Benchmark for AgReO4 (I41/a)

Lattice constant c: calculated: PBEsol 11.32 Å; r2SCAN 11.57 Å; PBE 11.59 Å | lab: 11.81 Å (scheelite type)